r²SCAN+rVV10 predicts that ordered Cs1.5Li0.5MgBr4 (P-3m1) has a mean Bader charge (Cs) of 0.86 e, a mean Bader charge (Li) of 0.92 e, a mean Bader charge (Mg) of 1.69 e and a mean Bader charge (Br) of -0.86 e.
DFT (r2SCAN) predicts that La4Rh (I41/amd) has a mean Bader charge (La) of 0.51 e and a mean Bader charge (Rh) of -2.04 e.
DFT (r2SCAN) gives BaSr17 (C2/m) a mean Bader charge (Ba) of 0.36 e.
DFT (r2SCAN) predicts that Cs8Ta6O19 (I4/m) has a mean Bader charge (Cs) of 0.87 e, a mean Bader charge (Ta) of 2.92 e and a mean Bader charge (O) of -1.29 e.